Calculated properties

Q: What does r2SCAN ΔSCF on r2SCAN+rVV10 geometries give for a Cl atom (bonded to Si, and to Hf of the surface) of intact adsorbed Si2Cl6 on bare monoclinic HfO2(001) (coverage 0.95 per nm²) (remark: its lab check passed, but had no case like this; the surface is metastable, as it has a lower form; at best metastable, as a reacted form is lower)?
A: The EB(Cl 2p3/2) (adsorbate-free surface E_vac = 0, calibrated to one experimental line) is 205.22 eV.

Task: estimate the PBEsol ΔSCF on r2SCAN+rVV10 geometries result for a Cl atom (in CH3Cl2Si; bonded to Si, and to Ti of the surface; one of 2 alike) of reacted SiMeCl3 (split into CH3Cl2Si (on Si and Ti) and Cl (on Ti)) on bare C54-TiSi2(001) (coverage 0.64 per nm²) (remark: its lab check passed, but had no case like this; the thin slab distorts; the surface is metastable, as it has a lower form; other products may be lower).
Answer: Cl 2p3/2 BE (vs. EF, one-point calibration to experiment) 200.12 eV